Computed values

Ba2TiMnSb4 (space group I-4m2), (100) surface, 11.1 Å film by r²SCAN (remark: doubtful: it includes the strain energy of another functional's geometry) → surface energy 0.76 J/m2